At the ωB97M-V//r2SCAN+rVV10 level, adsorbed C2H6 on hydroxylated alpha-Al2O3(0001), 15.3 bridging OH/nm² (coverage 0.73 per nm², intact) (remark: not checked against measurements) shows an adsorption energy, negative when adsorption is favourable of -0.29 eV.

According to optB88-vdW//rev-vdW-DF2, CH3O(ads) → CH3(ads) + O(ads) on the Mo(111) surface (remark: not checked against measurements) has a ΔE_rxn (species adsorbed separately) of -0.97 eV.

According to RPBE ΔSCF on r2SCAN+rVV10 geometries, a C atom (bonded to 3 H and C; one of 3 alike) of intact adsorbed tBuOH on Ru(0001), with a quarter layer of O in hcp hollows (2×2) (coverage 0.99 per nm²) (remark: its lab check passed, but had no case like this; the hole is probably overscreened in this small cell) has a C 1s binding energy (referenced to the Fermi level, calibrated to one measured line) of 284.90 eV.

According to r2SCAN with HSE06 band edges, the Nb_Zr defect in Pb2ZrTiO6 (#160) (remark: a charge may not be stable; such peaks were too low in GaN; this method missed its lab check on levels) has a luminescence band maximum for radiative capture of a hole by the defect with charge 0 of 2.77 eV.

At the r2SCAN with HSE06 band edges + a polaron self-interaction correction level, the Mg_Ti defect in tetragonal BaTiO3 (remark: the perfect host is probably unstable at 0 K; a charge may not be stable; the host's gap is unsure; the carriers probably lie mostly on the host's atoms) shows a double acceptor level (−/2−) above Ev of 0.45 eV and a double acceptor level (−/2−) below Ec of 2.85 eV.

At the r2SCAN level, an In atom (bonded to 6 O; 2.67 Å from the defect) at interstitial H (charge -1; as a hydroxyl; nearest metals In at 2.5 Å, Zn at 2.6 Å, In at 2.7 Å, In at 2.7 Å and In at 3.0 Å) in amorphous multicomponent oxide with In, Ga and Zn cations in a mole ratio of 4:1:1 (remark: such values missed their lab check, which had only other elements; a learned potential made the glass; it may ionize in a larger cell; metals trap two of the electrons, and in HSE06 such forms are almost never as stable as charge +1) shows a ¹¹⁵In C_Q of 136 MHz and an asymmetry ηQ of the quadrupole coupling tensor of 0.86.

At the r2SCAN level, an O atom (bonded to 3 In and 1 Ga; 2.84 Å from the defect) at an O vacancy (charge +2; the missing O was bonded to 1 In, 1 Ga and 1 Zn; nearest metals Ga at 2.2 Å, In at 2.3 Å, Zn at 2.3 Å, Zn at 2.7 Å and Zn at 3.2 Å) in amorphous InGaZnO4 quenched at 3 K/ps (remark: not checked against measurements; a learned potential made the glass; without the cell's charged background, about 0.2 eV higher per unit of positive charge; with the core hole its sign may differ) shows a ΔEB(O 1s, initial state) with respect to the pristine-film O average of 0.51 eV and an O 1s binding energy shift in the initial-state approximation, relative to the same atom without the defect of 0.21 eV.

According to PBEsol + Landauer transport, a symmetric Σ5 [001] tilt grain boundary on the (310) plane of CsCl-type NiAl containing Mo in place of Ni (1.29 solute atoms per nm²) (remark: the same calculation in r2SCAN missed its lab check on pure metals' clean boundaries; may not be converged) has an excess specific resistance relative to the clean boundary of 0.27 fΩ m², a specific resistance of 0.826 fΩ m², a R̄ of 45.4 % and a Landauer G/A of 0.5494 ×10¹⁵ S/m².

According to DD-r2SCAN, the Fe_In defect in bixbyite In2O3 (#206) (on the In site with 6 O neighbours at a mean 2.18 Å, net spin 3 μB at charge +2 and 4 μB at charge +1, in a metastable form at charge +1) (remark: the host itself traps this carrier about as well) has a double donor level (2+/+) above Ev of 0.64 eV and a double donor level (2+/+) below Ec of 2.88 eV.

At the LAK on r2SCAN geometries level, an H atom (neighbours In at 1.84 Å (which has 4 O), In at 2.34 Å (5 O); nearest O at 2.51 and 2.78 Å) at an O vacancy holding one H (charge +1; as H on metal; the missing O was bonded to 2 In, 1 Ga and 1 Zn; nearest metals In at 2.1 Å, In at 2.3 Å, Ga at 2.3 Å, Zn at 3.0 Å and Zn at 3.4 Å) in amorphous In-Ga-Zn oxide (In:Ga:Zn = 2:1:3) (remark: such values missed their lab check, which had only other elements; a learned potential made the glass) shows a nuclear quadrupole coupling constant C_Q of ²H of 0.041 MHz and an asymmetry ηQ of the quadrupole coupling tensor of 0.20.

At the PBEsol (partly with r2SCAN force constants) + T-matrix and Boltzmann transport level, Er on Al's site in wurtzite AlN (P63mc) (neutral, 1e20 defects/cm³) (remark: the same calculation in r2SCAN missed its lab check) shows a ⟨τph-def⁻¹⟩ at 2 THz (IFC perturbation only) of 0.80 ns⁻¹, a ⟨τph-def⁻¹⟩ at 3 THz (IFC perturbation only) of 5.3 ns⁻¹, a ⟨τph-def⁻¹⟩ at 4 THz (IFC perturbation only) of 28 ns⁻¹, a ⟨τph-def⁻¹⟩ at 6 THz (IFC perturbation only) of 160 ns⁻¹, a ⟨τph-def⁻¹⟩ at 8 THz (IFC perturbation only) of 70 ns⁻¹ and a ⟨τph-def⁻¹⟩ at 12 THz (IFC perturbation only) of 19 ns⁻¹.

According to HSE06, the As_Si defect in α-quartz SiO2 (#154) (charge 0, spin 1/2, about C2 symmetry, nucleus: Si with 4 O at 1.61 to 1.62 Å, 4.73 Å from the atom with the most spin, mean of 2 alike) (remark: this charge is never the stable one; the isotropic part lacks core polarization) has a smallest-magnitude principal value of the ²⁹Si hyperfine tensor of 0.14 MHz, a ²⁹Si hyperfine parameter A2 (principal values ordered by magnitude) of 0.53 MHz and a ²⁹Si principal hyperfine coupling constant of largest magnitude of 0.56 MHz.

According to r2SCAN+rVV10//rev-vdW-DF2, the Rh(CH2CHCH2)(CO)2* + O* → Rh(CH2CHCH2)(CO)* + CO2* step on the (211) surface of Rh (remark: this method puts whole depositions too far uphill; the slab's lower magnetic state isn't used) has a ΔE_rxn (species adsorbed separately) of 0.03 eV.

According to ωB97M-V/SMD//B3LYP-D4, HF2⁻-induced splitting of GeH3-SiH3 (SiGe model cluster) at its Ge–Si bond under aqueous conditions (3 further explicit waters, etchant at 1 mol/L, direct path with no adduct) (remark: this method missed its lab check; ωB97M-V's barriers for Ge and SiGe are far above those from measured etch rates) has a ΔE‡_elec(gas) contribution to ΔG‡ (25 °C) of 72.3 kJ/mol, a continuum solvation contribution to the Gibbs energy of activation at 25 °C of 46.3 kJ/mol, a zero-point energy contribution to the Gibbs free energy of activation at 25 °C of -0.7 kJ/mol, a thermal enthalpy contribution to ΔG‡ at 25 °C of 3.7 kJ/mol and an entropic component of the activation free energy (−TΔS, 25 °C) of 40.3 kJ/mol.

According to ωB97M-V//ωB97X-D3(BJ), the gas-phase dissociative electron attachment e⁻ + Rh(C5Me5)(cod) → Rh(cod)⁻ + C5Me5 (cod: 1,5-cyclooctadiene) (remark: not checked against measurements; a ground state's spin is unsure) has a thermochemical threshold at 0 K of 3.93 eV.

At the scalar-relativistic r2SCAN level, an isolated neutral Rb–Mo atom pair (lowest electronic state found, the interaction energy over the bare nuclei's repulsion) (remark: not checked against measurements) shows an interatomic screening function at 1.4 Å separation of 0.00242, an interatomic screening function at 1.5 Å separation of 0.00176, an interatomic screening function at 1.6 Å separation of 0.00129, an interatomic screening function at 1.8 Å separation of 0.000692, an interatomic screening function at 2 Å separation of 0.000383 and an interatomic screening function at 2.2 Å separation of 0.000213.

At the PW6B95-D3(BJ)//ωB97X-D3(BJ) level, the gas-phase formation of SiCl3I and H2 from SiHCl3 and HI by protonolysis shows a 298 K reaction enthalpy of -58.4 kJ/mol.

At the PBEsol level, polar orthorhombic (Pca21) HfO2 with La on 3.12% of the cation sites and F on 1.56% of the anion sites (stress-free, one quasi-random Hf31LaO63F cell, uniform polarization reversal with oxygen crossing the cation planes, through Pbcm) (remark: not checked against measurements) shows a polarization switching barrier of 161.5 meV per formula unit, an energy of the polarization-reversed state with respect to the starting state, for a fixed dopant arrangement of -0.1 meV per formula unit and a c-axis spontaneous polarization, half the polarization change on switching of 66.5 μC/cm².

According to B2GP-PLYP-D3(BJ)//ωB97X-D3(BJ), the SF4CF3⁺ (weakly bound adduct) + F⁻ channel in electron-impact dipolar dissociation of gas-phase CF3SF5 (parent molecule: trifluoromethylsulfur pentafluoride) (remark: not checked against measurements) has a thermochemical threshold at 0 K of 7.50 eV.

At the r2SCAN+rVV10 with HSE06 band edges level, the Br_S defect in 2H-MoS2 (#194) (remark: this method missed its lab check on levels) shows a no-phonon line energy for hole trapping by the defect in charge state 0 of 1.01 eV, a relaxation energy E_rel (hole capture, initial charge 0) of 0.12 eV, a mean phonon energy Eph for capture of a hole by the 0 charge state of 27 meV, a S (Huang–Rhys, lower bound) for h⁺ capture at q = 0 of 4.5, a classical hole capture barrier from the configuration coordinate diagram (initial charge 0) of 1.63 eV and a FWHM at room temperature of the luminescence from hole capture by a centre of charge 0 of 0.19 eV.

According to a collision-limit estimate on ωB97M(2)//PBE0-D3(BJ), the gas-phase reaction YCp3(py) → YCp3 + pyridine (py: pyridine) (remark: not checked against measurements) has an upper bound on log10(k∞/s⁻¹) at 200 °C of 9.7, an upper bound on log10(k∞/s⁻¹) at 300 °C of 11.2 and an upper bound on log10(k∞/s⁻¹) at 400 °C of 12.2.

According to ωB97M-V//r2SCAN+rVV10, GaN(0001) with NH2 on three of every four top Ga atoms and NH3 on the fourth, with adsorbed OH (coverage 0.95 per nm², reacted: OH2 (with H from the surface, unbound)) (remark: not checked against measurements; the slab has an unscreened polarization field; other products may be lower) has a reactive adsorption energy from the gas (negative if exothermic) of -0.95 eV.

At the PBEsol level, interstitial Nb in NbSi2 (P6222) (remark: the same calculation in r2SCAN missed its lab check on diffusion in compounds; a lower path may exist) shows an in-plane migration energy Em (⊥ c) of 1.10 eV and a Q⊥c (formation plus migration), stoichiometric crystal at 300 °C of 6.98 eV.

According to HSE06 + transition-state theory with r2SCAN prefactors, V_O in a-In-Ga-Zn-O (In:Ga:Zn = 2:1:1) (remark: a learned potential made the glass; not checked against measurements) has a sample-to-sample standard deviation of the diffusion activation energy, charge +2, 100–400 °C of 0.21 eV.